First-principles data

DFT-r2SCAN gives RuTiTaO6 (space group P42nm) (-1% biaxial strain in the (001) plane) an average volume per atom of 10.9 Å³ per atom.
r2SCAN+rVV10 predicts that Co4Ta2Si3Ge (space group No. 38) has an average DOS within approximately ±0.2 eV of the Fermi level of 0.436 states/eV per atom.